Simulation summary

tetragonal (P42/nmc) HfO2 with Sr on 3.12% of the cation sites, compensating vacancies on 1.56% of the O sites and uncompensated vacancies on 1.56% of the O sites, stress-free, one quasi-random Hf31SrO62 cell by r²SCAN+rVV10 (remark: the tetragonal cell is distorted, and is tetragonal only on average) => Bader charge of Sr (average) 1.60 e, Bader charge of Hf (average) 2.69 e, Bader charge of O (average) -1.37 e